{"formula": "bare (111)-oriented gold surface", "case": "ordered monolayer of the phosphonic acid C6H2F5O3P (R-PO(OH)2 → RPO3H* + ½ H2, R = pentafluorophenyl), coverage 2.75 molecules nm⁻², 1 per surface cell", "xc": "optB88-vdW on rev-vdW-DF2 geometries", "remark": "not checked against measurements; without the herringbone reconstruction", "energy of reaction per attached molecule starting from the unfunctionalised substrate and the gas (negative if downhill) [eV]": -0.84}
{"formula": "unpassivated (010) face of β-Ga2O3", "case": "ordered monolayer of the alcohol C12H26O (R-OH → RO* + H*, R = dodecyl, H* on a surface anion), coverage 2.91 molecules nm⁻², 2 per surface cell", "xc": "rev-vdW-DF2", "remark": "not checked against measurements; the uncoated surface has a lower, rebuilt form", "energy of reaction per attached molecule starting from the unfunctionalised substrate and the gas (negative if downhill) [eV]": -2.87, "grafting energy per unit area from the vapour onto the ungrafted surface (negative = favourable) [eV/nm²]": -8.4}
{"formula": "bare anatase TiO2(101)", "case": "ordered monolayer of the phosphonic acid C11H26NO3P (R-PO(OH)2 → RPO3H* + H*, R = 11-aminoundecyl, H* on a surface anion), 3.45 molecules per nm², 2 per cell", "xc": "rev-vdW-DF2", "remark": "not checked against measurements", "energy of reaction per attached molecule starting from the unfunctionalised substrate and the gas (negative if downhill) [eV]": -3.04, "grafting energy per unit area from the vapour onto the ungrafted surface (negative = favourable) [eV/nm²]": -10.5}
{"formula": "bare NiAl(110)", "case": "ordered monolayer of the carboxylic acid C12H24O3 (R-COOH → RCOO* + ½ H2, R = 11-hydroxyundecyl), 3.46 molecules per nm², 2 per cell", "xc": "rev-vdW-DF2", "remark": "not checked against measurements", "energy of reaction per attached molecule starting from the unfunctionalised substrate and the gas (negative if downhill) [eV]": -2.44, "grafting energy per unit area from the vapour onto the ungrafted surface (negative = favourable) [eV/nm²]": -8.5, "work function of the unfunctionalized surface [eV]": 4.89}
{"formula": "bare Pt(111)", "case": "ordered monolayer of the carboxylic acid C19H38O2 (R-COOH → RCOO* + ½ H2, R = octadecyl), 5 molecules per nm², 1 per cell", "xc": "r2SCAN+rVV10 on rev-vdW-DF2 geometries", "remark": "not checked against measurements", "energy of reaction per attached molecule starting from the unfunctionalised substrate and the gas (negative if downhill) [eV]": -1.82, "work function of the unfunctionalized surface [eV]": 5.84}
{"formula": "bare RuAl(110) surface", "case": "ordered monolayer of the carboxylic acid C13H23F3O2 (R-COOH → RCOO* + ½ H2, R = 12,12,12-trifluorododecyl), coverage 3.99 molecules nm⁻², 1 per surface cell", "xc": "rev-vdW-DF2", "remark": "not checked against measurements; r2SCAN+rVV10's magnetism here may be an artefact", "energy of reaction per attached molecule starting from the unfunctionalised substrate and the gas (negative if downhill) [eV]": -2.29, "grafting energy per unit area from the vapour onto the ungrafted surface (negative = favourable) [eV/nm²]": -9.1, "work function of the unfunctionalized surface [eV]": 4.97}
{"formula": "bare Al(111)", "case": "ordered monolayer of the phosphonic acid C11H25O3P (R-PO(OH)2 → RPO3H* + ½ H2, R = undecyl), 3.63 molecules per nm², 1 per cell", "xc": "BEEF-vdW on rev-vdW-DF2 geometries", "remark": "not checked against measurements; a thicker slab binds a little more weakly", "energy of reaction per attached molecule starting from the unfunctionalised substrate and the gas (negative if downhill) [eV]": -2.99}
{"formula": "bare Ag(111)", "case": "ordered monolayer of the amine C8H19N (R-NH2 → RNH2*, R = octyl), 3.97 molecules per nm², 2 per cell", "xc": "rev-vdW-DF2", "remark": "not checked against measurements; not every molecule is bonded to the surface", "energy of reaction per attached molecule starting from the unfunctionalised substrate and the gas (negative if downhill) [eV]": -1.07, "grafting energy per unit area from the vapour onto the ungrafted surface (negative = favourable) [eV/nm²]": -4.2}